First-principles data

[r²SCAN] Y3ScMg (C2/m, No. 12): elastic modulus c44 = 25.9 GPa, elastic modulus c55 = 29.2 GPa, elastic modulus c66 = 26.6 GPa, elastic modulus c15 = -0.5 GPa, elastic modulus c25 = 0.1 GPa, elastic modulus c35 = 1.0 GPa